DFT results

Calculations on the aqueous species Ru(C4H4O6)(H2O)4⁺ (octahedral, doublet, ligand bound by 1 alcohol O and 1 carboxyl O, protonated at alcohol O and carboxyl O; ligand, in any protonation state: L-tartrate) with B3LYP-D4/C-PCM with 12 explicit outer waters yield a mean bond length from Ru to the ligand's alcohol O of 1.946 Å, an average Ru–O bond distance for coordinated carboxy groups of 2.058 Å, a mean Ru–O(water) bond distance of 2.085 Å, a number of hydrogen bonds donated to outer-sphere water molecules of 8 and a number of hydrogen bonds donated to the solute by outer-shell water molecules of 5.
Calculations on Nb [Im-3m] (tensile axis ∥ [110], all other σ_ij = 0) with DFT-PBEsol (remark: past the first instability in r2SCAN) yield a σ_true (tension, ε = 30%) of 28.9 GPa, a σ_true (tension, ε = 32.5%) of 29.4 GPa, a σ_true (tension, ε = 35%) of 29.8 GPa, a σ_true (tension, ε = 37.5%) of 30.1 GPa, a σ_true (tension, ε = 40%) of 30.1 GPa and a σ_true (tension, ε = 42.5%) of 29.9 GPa.
With HSE06 on r2SCAN+rVV10 geometries, we obtain for the (21-30)-plane 180° domain wall of wz-CuI (IDB* structure, kink-kink separation 2.5 cells, kink-mediated wall motion using the existing kinks, ε_biax = +3% (⊥ polar axis)) (remark: not checked against measurements; small changes of the gap are unreliable) a computed energy band gap (of a single domain, on the supercell's k-mesh) of 2.60 eV, a computed energy band gap (with the walls, on the supercell's k-mesh) of 2.57 eV, a VBM energy measured from the VBM of a single domain of -0.03 eV and a conduction-band edge shift relative to a single domain of -0.06 eV.
Calculations on a Zn atom (bonded to 4 O; to 5 O without the defect; 3.20 Å from the defect) at interstitial H (charge -1; as H on metal; nearest metals Ga at 1.6 Å, Ga at 1.9 Å, Ga at 2.6 Å, Zn at 2.7 Å and Zn at 3.2 Å) in amorphous oxide of Ga and Zn in the atomic ratio 2:1 with LAK on r2SCAN geometries (remark: such values missed their lab check; a learned potential made the glass; usually not the lowest form at this charge) yield a ⁶⁷Zn quadrupole coupling constant (C_Q) of -20.4 MHz.
With ωB97M-V//r2SCAN+rVV10, we obtain for the reaction Si-H* + Hf(NMe2)4 → Si-NMe2* + HfH(NMe2)3 (Hf(NMe2)4 = tetrakis(dimethylamido)hafnium) on (2×1)-reconstructed Si0.5Ge0.5(100) with each dimer atom capped by one H (1.22 nm² of surface per supercell) (remark: not checked against measurements; one random arrangement of the alloy) an energy of the separated products relative to the separated reactants of 0.28 eV.
Calculations on gaseous SiCl3(NMe2)⁻ (doublet, anion of: trichloro(dimethylamino)silane) with ωB97X-D3(BJ) yield a highest Cl Hirshfeld spin population of 0.20 and a dimethylamido ligand spin population from Hirshfeld analysis of 0.05.
Calculations on v_Hf in hafnon (HfSiO4) (charge +1, spin 1/2, about C1 symmetry, nucleus: Hf with 8 O at 2.11 to 2.29 Å, 4.22 Å from the atom with the most spin) with r2SCAN on HSE06 geometries (remark: the state is in doubt; the isotropic part lacks core polarization) yield an A_iso(¹⁷⁷Hf) of -1.44 MHz and a ¹⁷⁷Hf anisotropic hyperfine parameter b (A∥ = a + 2b) of 0.17 MHz.
With ωB97M-V with measured sublimation enthalpies and rev-vdW-DF2's formation energy of the solid, we obtain for the heterogeneous reaction MoO2Cl2(gas) + 2 SiCl4(gas) + 7 H2(gas) → MoSi2(solid) + 10 HCl(gas) + 2 H2O(gas) (remark: this method missed its lab check) an enthalpy of reaction at 298 K of 3.48 eV.
With ωB97X-D3(BJ), we obtain for the gas-phase reaction HfCpCl3 + Si(OCH3)(OSiH3)3 → Hf(OSi(OSiH3)3)CpCl2 + CH3Cl (second reactant: a molecular model of a methoxy group; surface modeled: silica) a ΔS‡(298 K, 1 bar) relative to separated reactants on the singlet surface of -247.0 J/(mol K) and a zero-point energy of the singlet transition state relative to the separated reactants of -0.5 kJ/mol.
Calculations on a Zn atom (bonded to 4 O; 3.04 Å from the defect) at interstitial H (charge -1; as a hydroxyl; nearest metals In at 2.3 Å, In at 2.7 Å, Zn at 2.8 Å, In at 2.8 Å and Zn at 3.0 Å) in amorphous oxide of In and Zn in the atomic ratio 1:1 with HSE06 on r2SCAN geometries (remark: such values missed their lab check; a learned potential made the glass; it may ionize in a larger cell; metals trap two of the electrons, and in HSE06 such forms are almost never as stable as charge +1; includes a lasting rearrangement of the glass) yield a ⁶⁷Zn quadrupole coupling constant (C_Q) of 23.8 MHz.
With DFT-r2SCAN, we obtain for Si_In in bixbyite In2O3 (charge +1, S6 symmetry, local vibrational mode: the 3rd highest of 3 found about its light atoms, mostly of atoms other than the defect's Si, 2-fold degenerate, in a phonon gap) (remark: its lab check passed, but had no case like this; further local modes may be missing; may lie within the host's longitudinal optical band) an isotopic shift Δν in the harmonic approximation (³⁰Si relative to ²⁸Si at the Si atom of the defect) of -0.6 1/cm.
Calculations on gaseous Ge(allyl)Cl3 (name: (allyl)trichlorogermane) with ωB97X-D3(BJ) yield a zero-point energy correction of 2.062 eV.
Calculations on polar orthorhombic (Pca21) Hf0.5Zr0.5O2 with Gd on 6.25% of the cation sites and compensating vacancies on 1.56% of the O sites (clamped to the polar phase's (111) plane at +2% biaxial strain, in its own lowest orientation, one quasi-random Hf15Zr15Gd2O63 cell) with r2SCAN+rVV10 (remark: not checked against measurements) yield a shortest axis of the pseudocubic unit cell of 5.103 Å, a second-longest pseudocubic lattice parameter of 5.128 Å and a max(a_pc, b_pc, c_pc) of 5.309 Å.
Calculations on an N atom (in C12H34N4Zr; bonded to H, 2 C and Zr) of reacted Zr(NEtMe)4 (turned into C12H34N4Zr (with H2 from the slab, on O)) on α-cristobalite SiO2(101) surface with 4.9 single silanol groups per nm² (0.61 nm⁻² coverage) with r2SCAN on r2SCAN+rVV10 geometries (remark: other products may be lower) yield a net Bader charge of the nitrogen atom in the ground state of -1.19 e, a QTAIM charge of N in the presence of the core hole, including the hole's charge of -1.23 e and an adsorbate Bader electron gain in the core-hole state (overstates charge transfer) of 0.08.
With rev-vdW-DF2//r2SCAN+rVV10, we obtain for the etch step (*Ge)2(*GeF)SiF + F(g) → (*Ge)2SiF2 + *GeF• (F• breaking the Si-Ge dimer bond, from the Si side; Ge in place of three of the site's Si neighbours) on (2×1)-reconstructed Si(100) carrying one F on every dimer atom (periodic surface cell, 1.18 nm² in area) (remark: not checked against measurements) a reaction energy with the separated reactants as the zero of energy of -4.54 eV.
Calculations on perovskite (CaTiO3)_8 containing 1 substitutional Si at Ti positions (P-1, stress-free, axes a_pc ≤ b_pc ≤ c_pc) with PBEsol on r2SCAN+rVV10 geometries (remark: not checked against measurements) yield an average Born effective charge of Si along the a axis of 5.12 e, a bb component of the Born effective charge tensor averaged over Si sites of 5.03 e, a ⟨Z*_cc⟩ of Si of 5.16 e, an average Born effective charge of O along the a axis of -3.02 e, a bb component of the Born effective charge tensor averaged over O sites of -3.02 e and a ⟨Z*_cc⟩ of O of -3.02 e.
With HSE06 on r2SCAN geometries, we obtain for a Zn atom (bonded to 4 O; 3.52 Å from the defect) at interstitial H (charge +1; as a hydroxyl; nearest metals Zn at 2.5 Å, Zn at 2.7 Å, In at 2.7 Å, Zn at 2.7 Å and Ga at 2.8 Å) in amorphous indium gallium zinc oxide with an atomic ratio of In:Ga:Zn = 1:3:6 (remark: such values missed their lab check; a learned potential made the glass; includes a lasting rearrangement of the glass) a ⁶⁷Zn quadrupole coupling constant (C_Q) of -31.1 MHz.
Calculations on splitting of chemisorbed CH3CH2CH2CH into adsorbed CH3CH2CH2C and a hydrogen adatom on Al-terminated Al3Ti(110) with RPBE//rev-vdW-DF2 (remark: not checked against measurements) yield an energy of reaction with all species adsorbed separately of 0.34 eV.
With B2GP-PLYP-D3(BJ)//ωB97X-D3(BJ), we obtain for dissociative electron capture by gaseous PO2(OH) to give PO(OH) + O⁻ (remark: not checked against measurements) a thermochemical threshold at 0 K of 3.51 eV.
Calculations on interstitial hydrogen near the interface between amorphous Al2O3 and the underlying amorphous In3GaZn2O8 (host a-In3GaZn2O8, depth from interface 1: 0.5 Å, bonded neighbors: 1 O at q = +1, 1 In and 1 Zn at q = -1, Fermi level: VBM of a-In3GaZn2O8, reservoir: H2 molecules) with DFT-r2SCAN (remark: one site in one model; not checked against measurements) yield a formation energy (q = 0) of 2.23 eV and a formation energy (q = -1) of 2.86 eV.
Calculations on an isolated pair of neutral Mn and Ir atoms (lowest electronic state found, head-on collision, by centre-of-mass energy) with scalar-relativistic LDA (remark: not checked against measurements) yield a minimum approach distance at an energy of 300 eV of 0.849 Å, a minimum approach distance at an energy of 1000 eV of 0.642 Å and a minimum approach distance at an energy of 3000 eV of 0.4645 Å.
Calculations on D019 MgCd3 (r2SCAN-optimized geometry) with r2SCAN + Boltzmann transport with a constant mean free path (remark: this method missed its lab check; the bands' parts of the mean Hall coefficient nearly cancel, so unequal scattering could change even its sign) yield a low-field Hall coefficient R_0 for H ∥ a at T = 295 K of 1.49 ×10⁻¹⁰ m³/C, a normal Hall coefficient at 295 K in a weak magnetic field parallel to c (negative for n-type conduction) of 1.00 ×10⁻¹⁰ m³/C and an orientation-averaged normal Hall coefficient at 295 K (low field, negative for n-type conduction) of 1.33 ×10⁻¹⁰ m³/C.
With r2SCAN ΔSCF on r2SCAN+rVV10 geometries, we obtain for a surface O atom (bonded to 3 Hf, and to Hf of the adsorbate; 2.1 Å below the adsorbate-free surface's top heavy atom) beside the adsorbed product of the step O-H* + (O)2Hf(NMe2)2* → (O)3Hf(NMe2)* + HNMe2 (earlier: Hf(NMe2)4 binds at O-H and loses NMe2 as HNMe2, then the grafted group loses NMe2 as HNMe2 to another O-H) on hydroxylated m-HfO2(-111) slab with 2.3 singly coordinated and 2.3 bridge-bonded OH groups per nm² of surface (0.76 nm⁻² coverage) (remark: its lab check passed, but had no case like this; the product may have lower forms) an O 1s binding energy (referenced to the vacuum level of the adsorbate-free surface, calibrated to one measured line) of 534.76 eV, a binding energy offset of the oxygen 1s photoemission peak from the substrate's own peak of -0.45 eV, an O 1s initial-state shift vs. the substrate line of -0.46 eV and an O 1s final-state shift vs. the substrate line of 0.01 eV.
Calculations on the polar AbA BcB configuration of parallel bilayer WSe2 (anion positions in capital letters, lowest atomic plane first) with r2SCAN+rVV10 (remark: not checked against measurements) yield a V_top − V_bottom (mean electrostatic potential at each layer's atoms) of -46.4 mV and a net number of electrons transferred per unit area from the lower layer to the upper layer of 1.40 ×10¹² cm⁻².
Calculations on a Ga atom (bonded to 4 O at 1.82 to 1.91 Å) in amorphous oxide of Ga and Zn in the atomic ratio 5:1 (quenched, defect-free, sample ID 2) with r2SCAN with semicore states (remark: such values missed their lab check; a learned potential made the glass) yield a ⁷¹Ga quadrupolar coupling constant C_Q of -20.2 MHz.
With DD-r2SCAN, we obtain for Y on Hf's site in HfZrO4 [Pc] (net spin 2 μB at charge +1 and 1 μB at charge 0, in a metastable form at charge 0) (remark: the same atoms are lower as another defect; from an extrapolated curve; such values missed their lab check) a reorganisation energy λ for q = +1, starting at the q = 0 equilibrium geometry of 1.12 eV and a Huang–Rhys factor for lattice relaxation after the charge-state change 0 → +1, evaluated in charge state +1 of 35.
Calculations on B3-type AlN with B at 20.8% cation-site occupancy (fully relaxed, single Al38B10N48 SQS) with HSE06 on r2SCAN+rVV10 geometries (remark: not checked against measurements) yield a VBO vs. wurtzite phase, anion-site alignment of 0.14 eV and a conduction-band offset relative to the wurtzite phase, aligned at the anions of -1.58 eV.
With RPBE//rev-vdW-DF2, we obtain for N2H4(ads) on PhEt/Ru(0001) (PhEt coverage 1.3 nm⁻²) (1.59 nm² cell, PhEt: ethylbenzene) (remark: the same calculation in rev-vdW-DF2 missed its lab check on clean surfaces) an E_ad (negative = bound) of -0.36 eV.
With ωB97X-D3(BJ), we obtain for the gas-phase protolysis Ni(CH2CHCH2)Cp + HI → NiCpI + CH3CHCH2 a 298 K reaction entropy at 1 bar of 44.2 J/(mol K) and a ZPE correction to ΔH_rxn of 10.1 kJ/mol.
Calculations on the aqueous half-reaction [Cr(OH)2(H2O)4]⁺ + e⁻ ⇌ [Cr(OH)2(H2O)3] + H2O with ωB97M-V/C-PCM//B3LYP-D4 with no outer waters and a literature proton hydration energy (remark: the same calculation in ωB97M-V/SMD missed its lab check) yield a standard reduction potential on the SHE scale of -0.65 V.
Calculations on the decomposition of adsorbed Al(N(CH3)2)(Me-amd) to adsorbed Al(Me-amd) and adsorbed N(CH3)2 on the Al/Ni-terminated (110) surface of NiAl (Me-amd: N,N'-dimethylacetamidinate) with rev-vdW-DF2 (remark: this method missed its lab check) yield an activation energy from the adsorbed reactant of 1.06 eV.
Calculations on cyclo[CH2CH2CH2CH2CH2CH2]* ⟶ cyclo[CH2CH2CH2CH2CH2CH]* + H* on Mo3Si(110) with Si termination with rev-vdW-DF2 (remark: this method missed its lab check; the barrier may be too low, as DFT didn't follow the whole path) yield an activation energy from the adsorbed reactant of 1.25 eV and a transition-state energy referenced to the vapor-phase reactant of 0.72 eV.